Q: What does r2SCAN+rVV10 give for HfO2:Cr (Pca2₁, 6.25% cation-site substitution, 1.56% of O sites vacant for charge balance) (stress-free, one quasi-random Hf30Cr2O63 cell)?
A: The mean Z* of Cr is 3.40 e, the mean Z* of Hf is 5.19 e and the mean Z* of O is -2.58 e.

Q: What does r2SCAN+rVV10//rev-vdW-DF2 give for BHI2 adsorbed on the Cu (111) facet (remark: the same calculation in rev-vdW-DF2 missed its lab check on binding energies; some starts fell apart, so it may be short-lived)?
A: The ΔG_ads (harmonic approximation, 200 °C, 10 Pa) is 0.38 eV, the ΔG_ads (harmonic approximation, 300 °C, 10 Pa) is 0.63 eV and the ΔG_ads (harmonic approximation, 400 °C, 10 Pa) is 0.88 eV.